DFT results

Crystal  Symmetry  Method  V/N [Å³/atom]
Sr2HfZrO6  C2/m  DFT-PBEsol  13.6